Simulation summary

| compound | case | method | remark | work function Φ of the adsorbate/substrate system [eV] |
|---|---|---|---|---|
| clean NiSi(010) surface (indexed in Pnma with b as the shortest axis) | reacted SiH(NMe2)3 (split into C6H18N3Si (on Si) and H (on Ni)), adsorbed at a surface density of 0.89 × 10¹⁴ per cm² | r²SCAN on r²SCAN+rVV10 geometries | the thin slab distorts; the surface is metastable, as it has a lower form; other products may be lower | 3.11 |